{"formula": "SrAgScF6", "sg": "P-31c", "xc": "r²SCAN", "gap slope with pressure [meV/GPa]": -8.2, "calculated gap slope with log volume [eV]": 0.43, "calculated least direct gap slope with log volume [eV]": 0.43, "hydrostatic bulk modulus [GPa]": 52.1}
{"formula": "tetragonal GaMnFe2", "sg": "I4/mmm", "xc": "r²SCAN", "electrons per atom (filled shells, Ga 4p)": 2.8, "band centre from the Fermi level (filled shells, Ga 4p) [eV]": -3.78}
{"formula": "monoclinic Mn2RaO4", "sg": "P21/m", "xc": "r2SCAN+U", "electron mass (along a) [m_e]": 0.81}
{"formula": "monoclinic Rh2PaGd", "sg": "P21/m", "xc": "r²SCAN", "states at Fermi level with spin-orbit coupling [per eV per atom]": 0.66}
{"formula": "orthorhombic SnGa2Nb5", "sg": "Fmmm", "xc": "r²SCAN", "formation energy [eV per atom]": -0.36}
{"formula": "orthorhombic RhLaH4", "sg": "Immm", "xc": "r2SCAN shifted to the HSE06 gap", "calculated onset above band gap [eV]": 0.11, "onset of direct absorption at 10 per μm [eV]": 1.48, "direct absorption at 589 nm [per μm]": 14, "efficiency of an ideal solar cell 0.5 μm thick by direct absorption [%]": 29.2}
{"formula": "monoclinic Zn3Pt2Mg2", "sg": "C2/m", "xc": "r²SCAN", "states at Fermi level with spin-orbit coupling [per eV per atom]": 0.22, "cohesive energy with spin-orbit coupling [eV/atom]": 3.13}
{"formula": "orthorhombic AuPdNb6", "sg": "Cmmm", "xc": "r²SCAN", "colour CIELAB (L*)": 86, "colour CIELAB (a*)": -1, "colour CIELAB (b*)": 9, "colour CIELAB (C*)": 9}
{"formula": "monoclinic PaSc2Tl2Se6", "sg": "C2/m", "xc": "HSE06", "calculated band gap [eV]": 1.95}
{"formula": "triclinic ScSeS", "sg": "P-1", "xc": "r²SCAN", "hole mass (at 13° from b) [m_e]": 0.21, "hole mass (at 29° from the normal to the bc plane) [m_e]": 0.59, "hole mass (at 30° from c) [m_e]": 4.4}
{"formula": "trigonal PtCdSbO6", "sg": "P-31c", "xc": "r²SCAN", "magnetisation [T]": 0.10, "spin polarisation at Fermi level [%]": -91}
{"formula": "trigonal OsAcSrO6", "sg": "P-31c", "xc": "HSE06", "calculated band gap [eV]": 1.02}